DFT results

BaI2O6 (space group C2/c, #15), at 300 K by r²SCAN → lattice thermal conductivity along the a axis within a single 100 nm grain 1.2 W/m·K, lattice contribution to the thermal conductivity along b within one grain of size 100 nm 0.68 W/m·K, lattice thermal conductivity along the c axis within a single 100 nm grain 1.3 W/m·K
LaO2Rb (space group R-3m, #166), at 300 K by r²SCAN → lattice thermal conductivity along the a axis within a single 100 nm grain 4.5 W/m·K, lattice contribution to the thermal conductivity along b within one grain of size 100 nm 4.5 W/m·K, lattice thermal conductivity along the c axis within a single 100 nm grain 1.8 W/m·K
CoO12P3TiZn (space group R3c, #161), at 300 K by r²SCAN+U → lattice thermal conductivity along the a axis within a single 100 nm grain 1.7 W/m·K, lattice contribution to the thermal conductivity along b within one grain of size 100 nm 1.7 W/m·K, lattice thermal conductivity along the c axis within a single 100 nm grain 1.5 W/m·K
MnSe4TiV (space group Cm, #8), at 600 K by r²SCAN → lattice thermal conductivity along the a axis within a single 100 nm grain 0.95 W/m·K, lattice contribution to the thermal conductivity along b within one grain of size 100 nm 1.8 W/m·K, lattice thermal conductivity along the c axis within a single 100 nm grain 1.3 W/m·K
CrF6Pd (space group P-1, #2), at 600 K by r²SCAN+U → lattice thermal conductivity along the a axis within a single 100 nm grain 3.9 W/m·K, lattice contribution to the thermal conductivity along b within one grain of size 100 nm 3.2 W/m·K, lattice thermal conductivity along the c axis within a single 100 nm grain 4.9 W/m·K
NiO4Ta (space group P2/c, #13), at 300 K by r²SCAN+U → lattice thermal conductivity along the a axis within a single 100 nm grain 5.8 W/m·K, lattice contribution to the thermal conductivity along b within one grain of size 100 nm 4.4 W/m·K, lattice thermal conductivity along the c axis within a single 100 nm grain 5.7 W/m·K
SSeSr2 (space group R-3m, #166), at 600 K by r²SCAN+rVV10 → lattice thermal conductivity along the a axis within a single 100 nm grain 3.0 W/m·K, lattice contribution to the thermal conductivity along b within one grain of size 100 nm 3.0 W/m·K, lattice thermal conductivity along the c axis within a single 100 nm grain 2.9 W/m·K
BiS2Sc (space group P1, #1), at 300 K by r²SCAN+rVV10 → lattice thermal conductivity along the a axis within a single 100 nm grain 2.1 W/m·K, lattice contribution to the thermal conductivity along b within one grain of size 100 nm 1.9 W/m·K, lattice thermal conductivity along the c axis within a single 100 nm grain 0.60 W/m·K
Al2Cu2STe3 (space group C2, #5), at 600 K by r²SCAN+rVV10 → lattice thermal conductivity along the a axis within a single 100 nm grain 1.9 W/m·K, lattice contribution to the thermal conductivity along b within one grain of size 100 nm 1.9 W/m·K, lattice thermal conductivity along the c axis within a single 100 nm grain 1.9 W/m·K
GdMoN3 (space group C2/c), at 300 K by r²SCAN → lattice thermal conductivity along the a axis within a single 100 nm grain 3.0 W/m·K, lattice contribution to the thermal conductivity along b within one grain of size 100 nm 2.3 W/m·K, lattice thermal conductivity along the c axis within a single 100 nm grain 4.7 W/m·K
Be5Se2Te3 (space group I-4m2, #119), at 600 K by r²SCAN → lattice thermal conductivity along the a axis within a single 100 nm grain 12 W/m·K, lattice contribution to the thermal conductivity along b within one grain of size 100 nm 12 W/m·K, lattice thermal conductivity along the c axis within a single 100 nm grain 5.2 W/m·K
Mg2Mn2O9Ta2 (space group P-3c1, #165), at 600 K by r²SCAN+U → lattice thermal conductivity along the a axis within a single 100 nm grain 2.4 W/m·K, lattice contribution to the thermal conductivity along b within one grain of size 100 nm 2.4 W/m·K, lattice thermal conductivity along the c axis within a single 100 nm grain 2.1 W/m·K
FeHfO6Sb (space group P42nm, #102), at 300 K by r²SCAN+U → lattice thermal conductivity along the a axis within a single 100 nm grain 7.1 W/m·K, lattice contribution to the thermal conductivity along b within one grain of size 100 nm 7.1 W/m·K, lattice thermal conductivity along the c axis within a single 100 nm grain 5.8 W/m·K
Ca2HfTiO6 (space group P21/c), at 300 K by r²SCAN → lattice thermal conductivity along the a axis within a single 100 nm grain 3.2 W/m·K, lattice contribution to the thermal conductivity along b within one grain of size 100 nm 3.1 W/m·K, lattice thermal conductivity along the c axis within a single 100 nm grain 3.1 W/m·K
Ca2P2Se6 (space group R-3), at 600 K by r²SCAN+rVV10 → lattice thermal conductivity along the a axis within a single 100 nm grain 1.3 W/m·K, lattice contribution to the thermal conductivity along b within one grain of size 100 nm 1.3 W/m·K, lattice thermal conductivity along the c axis within a single 100 nm grain 0.30 W/m·K
monoclinic CaGa2O4, at 300 K by r²SCAN → lattice thermal conductivity along the a axis within a single 100 nm grain 1.6 W/m·K, lattice contribution to the thermal conductivity along b within one grain of size 100 nm 1.8 W/m·K, lattice thermal conductivity along the c axis within a single 100 nm grain 2.0 W/m·K
Gd2Ti4O11 (space group C2/c), at 600 K by r²SCAN → lattice thermal conductivity along the a axis within a single 100 nm grain 1.4 W/m·K, lattice contribution to the thermal conductivity along b within one grain of size 100 nm 2.1 W/m·K, lattice thermal conductivity along the c axis within a single 100 nm grain 1.9 W/m·K
As2O5 (space group P212121), at 600 K by r²SCAN → lattice thermal conductivity along the a axis within a single 100 nm grain 3.6 W/m·K, lattice contribution to the thermal conductivity along b within one grain of size 100 nm 1.3 W/m·K, lattice thermal conductivity along the c axis within a single 100 nm grain 1.5 W/m·K
BiO4Sc (space group Cmmm, #65), at 300 K by r²SCAN → lattice thermal conductivity along the a axis within a single 100 nm grain 10 W/m·K, lattice contribution to the thermal conductivity along b within one grain of size 100 nm 8.9 W/m·K, lattice thermal conductivity along the c axis within a single 100 nm grain 20 W/m·K
GaNO2Zn2 (space group Cmc21, #36), at 600 K by r²SCAN → lattice thermal conductivity along the a axis within a single 100 nm grain 7.5 W/m·K, lattice contribution to the thermal conductivity along b within one grain of size 100 nm 8.4 W/m·K, lattice thermal conductivity along the c axis within a single 100 nm grain 9.7 W/m·K
AgMn3O8 (space group C2/m, #12), at 300 K by r²SCAN+U → lattice thermal conductivity along the a axis within a single 100 nm grain 3.0 W/m·K, lattice contribution to the thermal conductivity along b within one grain of size 100 nm 4.3 W/m·K, lattice thermal conductivity along the c axis within a single 100 nm grain 2.5 W/m·K
α-LaS2 (space group P21/c, #14), at 300 K by r²SCAN → lattice thermal conductivity along the a axis within a single 100 nm grain 2.0 W/m·K, lattice contribution to the thermal conductivity along b within one grain of size 100 nm 2.5 W/m·K, lattice thermal conductivity along the c axis within a single 100 nm grain 2.1 W/m·K
AsBaBiO5 (space group P-1, #2), at 600 K by r²SCAN → lattice thermal conductivity along the a axis within a single 100 nm grain 1.1 W/m·K, lattice contribution to the thermal conductivity along b within one grain of size 100 nm 1.3 W/m·K, lattice thermal conductivity along the c axis within a single 100 nm grain 0.96 W/m·K
CMnN2 (space group R-3m, #166), at 300 K by r²SCAN → lattice thermal conductivity along the a axis within a single 100 nm grain 6.7 W/m·K, lattice contribution to the thermal conductivity along b within one grain of size 100 nm 6.7 W/m·K, lattice thermal conductivity along the c axis within a single 100 nm grain 7.7 W/m·K
AlCu2GaTe4 (space group I-42m, #121), at 300 K by r²SCAN+rVV10 → lattice thermal conductivity along the a axis within a single 100 nm grain 5.7 W/m·K, lattice contribution to the thermal conductivity along b within one grain of size 100 nm 5.7 W/m·K, lattice thermal conductivity along the c axis within a single 100 nm grain 4.0 W/m·K
Sc2Te3 (space group P-31c, #163), at 600 K by r²SCAN+rVV10 → lattice thermal conductivity along the a axis within a single 100 nm grain 1.4 W/m·K, lattice contribution to the thermal conductivity along b within one grain of size 100 nm 1.4 W/m·K, lattice thermal conductivity along the c axis within a single 100 nm grain 1.1 W/m·K
HfHo2S5 (space group Pnma, #62), at 300 K by r²SCAN → lattice thermal conductivity along the a axis within a single 100 nm grain 1.6 W/m·K, lattice contribution to the thermal conductivity along b within one grain of size 100 nm 2.2 W/m·K, lattice thermal conductivity along the c axis within a single 100 nm grain 2.3 W/m·K
In2Se2Te (space group C2/m, #12), at 300 K by r²SCAN+rVV10 → lattice thermal conductivity along the a axis within a single 100 nm grain 0.27 W/m·K, lattice contribution to the thermal conductivity along b within one grain of size 100 nm 2.2 W/m·K, lattice thermal conductivity along the c axis within a single 100 nm grain 0.71 W/m·K
GeZr3 (space group P42/n, #86), at 300 K by r²SCAN (remark: metallic, and in good metals electrons carry most of the heat; the lattice part leaves out scattering by electrons, so may be too high) → lattice thermal conductivity along the a axis within a single 100 nm grain 2.5 W/m·K, lattice contribution to the thermal conductivity along b within one grain of size 100 nm 2.5 W/m·K, lattice thermal conductivity along the c axis within a single 100 nm grain 3.5 W/m·K
CrO2Sn (space group P63/mmc, #194), at 600 K by r²SCAN+U (remark: metallic, and in good metals electrons carry most of the heat; the lattice part leaves out scattering by electrons, so may be too high) → lattice thermal conductivity along the a axis within a single 100 nm grain 11 W/m·K, lattice contribution to the thermal conductivity along b within one grain of size 100 nm 11 W/m·K, lattice thermal conductivity along the c axis within a single 100 nm grain 3.0 W/m·K
Mg2FeTeO6 (space group P1), at 300 K by r²SCAN+U → lattice thermal conductivity along the a axis within a single 100 nm grain 5.4 W/m·K, lattice contribution to the thermal conductivity along b within one grain of size 100 nm 5.2 W/m·K, lattice thermal conductivity along the c axis within a single 100 nm grain 5.0 W/m·K
Ca2P2S6 (space group P21/c, #14), at 600 K by r²SCAN → lattice thermal conductivity along the a axis within a single 100 nm grain 0.74 W/m·K, lattice contribution to the thermal conductivity along b within one grain of size 100 nm 0.74 W/m·K, lattice thermal conductivity along the c axis within a single 100 nm grain 0.70 W/m·K